{"compound": "OH-terminated amorphous SiO₂ (4.1 OH nm⁻²)", "system": "reaction O-H* + MoOF4 → O-MoOF3* + HF, surface cell area 1.45 nm², p = 10 Pa", "method": "transition-state theory on ωB97M-V//r2SCAN+rVV10", "remark": "r2SCAN+rVV10 missed its lab check on sticking probabilities; one patch of a glass that a learned potential made; the slab has a lower form", "log10(net TOF / s⁻¹) at 150 °C, without competing reactions": 4.1, "log10(net TOF / s⁻¹) at 250 °C, without competing reactions": 3.5, "log10(net TOF / s⁻¹) at 350 °C, without competing reactions": 2.9, "log10(net TOF / s⁻¹) at 450 °C, without competing reactions": 2.4}
{"compound": "amorphous Si₃N₄ surface with 4.3 NH₂ nm⁻² and 4.3 NH nm⁻²", "system": "reaction NH2* + imidazole → N2C3H3* + NH3, surface cell area 1.16 nm², p = 10 Pa", "method": "transition-state theory on HSE06-D3(BJ)//r2SCAN+rVV10", "remark": "r2SCAN+rVV10 missed its lab check on sticking probabilities; its edge-sharing tetrahedra may be unusually reactive; one patch of a glass that a learned potential made; other bonds change too; the slab has a lower form; with estimated vibrations", "log10(net TOF / s⁻¹) at 150 °C, without competing reactions": -10.0, "log10(net TOF / s⁻¹) at 250 °C, without competing reactions": -8.2, "log10(net TOF / s⁻¹) at 350 °C, without competing reactions": -7.0, "log10(net TOF / s⁻¹) at 450 °C, without competing reactions": -6.1}